When the dilute limit of Ca doping in Ta5Mo4Fe (P4/mmm, #123) is calculated with r2SCAN meta-GGA, the ΔH_sol(Ca) is 3.12 eV, the solution energy of Ca referenced to its chemical potential at saturation is 3.12 eV and the Ca solute misfit volume ΔV is 5.7 Å3.
When a dilute Ca solute in Zr6Ga2C (P21/c) is calculated with r2SCAN meta-GGA, the ΔH_sol(Ca) is 1.31 eV, the solution energy of Ca referenced to its chemical potential at saturation is 1.31 eV and the Ca solute misfit volume ΔV is 7.8 Å3.
We ran r2SCAN meta-GGA on the dilute limit of Ca doping in Co2AlSi2 (P-3m1, #164) and found that its ΔH_sol(Ca) is 3.00 eV, its solution energy of Ca referenced to its chemical potential at saturation is 4.02 eV and its Ca solute misfit volume ΔV is 11.5 Å3.
We ran r2SCAN meta-GGA on the dilute limit of Ca doping in ordered Ta0.5Nb0.5C (R-3m, #166) and found that its ΔH_sol(Ca) is 0.40 eV, its solution energy of Ca referenced to its chemical potential at saturation is 0.99 eV and its Ca solute misfit volume ΔV is 5.0 Å3.
When the dilute limit of Ca doping in Co3Ir5 (C2/c, #15) is calculated with r2SCAN meta-GGA, the ΔH_sol(Ca) is 1.01 eV, the solution energy of Ca referenced to its chemical potential at saturation is 2.65 eV and the Ca solute misfit volume ΔV is 6.9 Å3.
We ran r2SCAN meta-GGA on the dilute limit of Ca doping in Zr3Ru4Ga (P4/mmm, #123) and found that its ΔH_sol(Ca) is 0.63 eV, its solution energy of Ca referenced to its chemical potential at saturation is 0.90 eV and its Ca solute misfit volume ΔV is 9.2 Å3.
When the dilute limit of Ca doping in ScTi9N9 (P-1, #2) is calculated with r2SCAN meta-GGA, the ΔH_sol(Ca) is 1.06 eV, the solution energy of Ca referenced to its chemical potential at saturation is 1.06 eV and the Ca solute misfit volume ΔV is 3.9 Å3.
We ran r2SCAN meta-GGA on the dilute limit of Ca doping in Mo3Si4 (I4/mmm, #139) and found that its ΔH_sol(Ca) is 2.74 eV, its solution energy of Ca referenced to its chemical potential at saturation is 3.41 eV and its Ca solute misfit volume ΔV is 11.9 Å3.
When the dilute limit of Ca doping in HfTa5C5 (C2/m, #12) is calculated with r2SCAN meta-GGA, the ΔH_sol(Ca) is 1.02 eV, the solution energy of Ca referenced to its chemical potential at saturation is 1.02 eV and the Ca solute misfit volume ΔV is 7.4 Å3.
We ran r2SCAN meta-GGA on the dilute limit of Ca doping in Pt2Si (I4/mmm, #139) and found that its ΔH_sol(Ca) is -0.05 eV, its solution energy of Ca referenced to its chemical potential at saturation is 2.64 eV, its Ca solute misfit volume ΔV is 14.5 Å3 and its Ca–vacancy binding energy is -0.14 eV.
When the dilute limit of Ca doping in Hf5ZrN6 (C2/m, #12) is calculated with r2SCAN meta-GGA, the ΔH_sol(Ca) is -1.87 eV, the solution energy of Ca referenced to its chemical potential at saturation is -0.13 eV and the Ca solute misfit volume ΔV is 2.5 Å3.
When the dilute limit of Ca doping in ScHf4N5 (R-3m, #166) is calculated with r2SCAN meta-GGA, the ΔH_sol(Ca) is -1.85 eV, the solution energy of Ca referenced to its chemical potential at saturation is -0.11 eV and the Ca solute misfit volume ΔV is 3.4 Å3.
We ran r2SCAN meta-GGA on the dilute limit of Ca doping in Ti4MoC4 (I4/m, #87) and found that its ΔH_sol(Ca) is 1.96 eV, its solution energy of Ca referenced to its chemical potential at saturation is 1.96 eV and its Ca solute misfit volume ΔV is 9.3 Å3.
When the dilute limit of Ca doping in TaNb2W2 (Cmcm, #63) is calculated with r2SCAN meta-GGA, the ΔH_sol(Ca) is 3.22 eV, the solution energy of Ca referenced to its chemical potential at saturation is 3.22 eV and the Ca solute misfit volume ΔV is 7.8 Å3.
We ran r2SCAN meta-GGA on a dilute Ca solute in Ti3SiN (Cmcm) and found that its ΔH_sol(Ca) is 2.13 eV, its solution energy of Ca referenced to its chemical potential at saturation is 2.52 eV and its Ca solute misfit volume ΔV is 9.9 Å3.
We ran r2SCAN meta-GGA on the dilute limit of Ca doping in YZrRu2 (P4/mmm, #123) and found that its ΔH_sol(Ca) is 0.97 eV, its solution energy of Ca referenced to its chemical potential at saturation is 0.97 eV and its Ca solute misfit volume ΔV is -1.0 Å3.
When the dilute limit of Ca doping in Ti4BN2 (Cmcm, #63) is calculated with r2SCAN meta-GGA, the ΔH_sol(Ca) is 2.22 eV, the solution energy of Ca referenced to its chemical potential at saturation is 2.22 eV and the Ca solute misfit volume ΔV is 8.7 Å3.
When the dilute limit of Ca doping in Hf4TaN4 (I4/m, #87) is calculated with r2SCAN meta-GGA, the ΔH_sol(Ca) is 0.62 eV, the solution energy of Ca referenced to its chemical potential at saturation is 0.94 eV and the Ca solute misfit volume ΔV is 3.4 Å3.
We ran r2SCAN meta-GGA on the dilute limit of Ca doping in alpha-Ta5Si3 (I4/mcm, #140) and found that its ΔH_sol(Ca) is 1.64 eV, its solution energy of Ca referenced to its chemical potential at saturation is 2.35 eV and its Ca solute misfit volume ΔV is 8.2 Å3.